Crystal  Case  Method  Remark  Transition-state energy referenced to the reactants at infinite separation [eV]  Activation barrier from the adsorbed state [eV]
a-SiO2 with a surface OH coverage of 4.1 per nm²  reaction O-[C3H9Si]* + Si2Cl6 → O-Si(SiCl3)Cl2* + [C3H9Si]Cl at a full inhibitor layer of (dimethylamino)trimethylsilane (bound by SiMe3(NMe2) + H* → SiC3H9* + C2H7N; 2.8 per nm²), less one molecule per cell,, supercell area of 1.45 nm²  ωB97M-V//r²SCAN+rVV10  not checked against measurements; a higher saddle may lie on the way; one patch of a glass that a learned potential made; the slab has a lower form  1.74  2.40